rev-vdW-DF2 gives SnSiSe2F2 (space group No. 31) an enthalpy of formation of -1.32 eV/atom. PBEsol predicts that SnSiO4 (space group No. 65) (+1.6% uniaxial strain along [100]) has an ε(0) of 12.6. HSE06@PBE gives ilmenite-type ZnGeO3 (space group No. 148) (at 1.5 GPa) a calculated minimum vertical band gap of 4.550 eV. PET-MAD-S 1.6 (machine-learned potential) gives Hf3MoN4 (space group No. 31) (+1.6% uniaxial strain along [001]) a volume per atom of 11.5 A^3/atom. PBEsol gives CdZnSe2 (space group R3m) an average electron effective mass of 0.07 m0. PBEsol gives Ba2SeS (space group P4/mmm) (+2.4% biaxial strain in the (001) plane) a minimum optical phonon frequency ω_min at the Γ point (imaginary modes negative) of 54.94 1/cm. HSE06@PBE gives rutile HfO2 (+3% biaxial strain in the (001) plane, other dimensions held) a calculated bandgap energy of 5.53 eV. Experimentally, unstrained HfO2 (phase not stated) has a band gap of 5.5 eV (bulk). PET-OMat-S (machine-learned potential) predicts that Fe2WMoO8 (space group No. 3) (+0.8% biaxial strain in the (010) plane) has an energy relative to the unstrained structure of 0.948 meV atom⁻¹ and a ⟨σ∥⟩ (tension positive) of 1.628 GPa. PET-OMat-S (machine-learned potential) gives Ru6GeAs (space group No. 166) (remark: without LO-TO splitting) a highest phonon wavenumber at q = 0 (without LO–TO splitting) of 293 1/cm. LDA predicts that Au3AgIn (space group P3m1) (+1% biaxial strain in the (0001) plane) has an average DOS within approximately ±0.2 eV of the Fermi level of 0.316 states/eV per atom, an energy relative to the unstrained structure of 2.184 meV atom⁻¹ and a ⟨σ∥⟩ (tension positive) of 1.863 GPa. LAK predicts that RuTaO4 (space group P21/c) has a maximum site-projected spin moment of 0.828 μ_B. r2SCAN predicts that WC-type VN (space group No. 187) (remark: doubtful: it includes the strain energy of another functional's geometry) has an enthalpy of formation of -1.36 eV/atom. Experimentally, VN (Fm-3m) has a formation enthalpy of -1.13 eV/atom (298 K).